DFT results

r2SCAN + Kubo-Greenwood on PBEsol geometries gives randomly placed Ti atoms on Zr sites in ZrN [Fm-3m] (12.0 per 100 lattice sites, or 24% of the Zr sites, atoms at rest, averaged over directions) a ρ$_{res}$ of 4.9 uOhm cm and a ρ$_{res}$/c (c = defect concentration) of 0.41 μΩ cm per % of sites.